Computed values

DFT-r2SCAN gives TaFeCoAl (F-43m) a magnitude of the Fe spin magnetic moment with spin-orbit coupling of 1.37 μ_B and a magnitude of the Co spin magnetic moment with spin-orbit coupling of 1.20 μ_B.

r2SCAN+U predicts that Pb2Cu(AsO4)2 (C2/m) has a magnitude of the Cu spin magnetic moment with spin-orbit coupling of 0.70 μ_B.

r2SCAN+rVV10 predicts that RbAgUTe3 (Cmcm) has a magnitude of the U spin magnetic moment with spin-orbit coupling of 2.03 μ_B.

DFT-r2SCAN predicts that Sr6AmO8 (Fm-3m) has a magnitude of the Am spin magnetic moment with spin-orbit coupling of 4.39 μ_B and a net spin moment μS from a spin-orbit calculation of 4.84 μB per formula unit.

r2SCAN+U+rVV10 predicts that ordered MnI2.5Br0.5 (Pm) has a magnitude of the Mn spin magnetic moment with spin-orbit coupling of 4.43 μ_B.

r2SCAN+rVV10 predicts that BaAuUTe3 (Cmcm) has a magnitude of the U spin magnetic moment with spin-orbit coupling of 2.63 μ_B and a net spin moment μS from a spin-orbit calculation of 2.89 μB per formula unit.

DFT-r2SCAN gives Ca3MgIr3 (Cmcm) a magnitude of the Ir spin magnetic moment with spin-orbit coupling of 0.14 μ_B.

r2SCAN+U predicts that double perovskite Sr2FeIrO6 (C2/m) has a magnitude of the Fe spin magnetic moment with spin-orbit coupling of 3.93 μ_B, a magnitude of the Ir spin magnetic moment with spin-orbit coupling of 0.84 μ_B, a magnitude of the O spin magnetic moment with spin-orbit coupling of 0.21 μ_B and a net spin moment μS from a spin-orbit calculation of 6.78 μB per formula unit.